First-principles data

In the lab, Ar (solid, Fm-3m) shows a band gap of 14.17 eV (Wannier exciton series limit, exciton absorption spectra). At the HISS level, hexagonal close-packed Ar shows a calculated band gap Eg of 11.1 eV.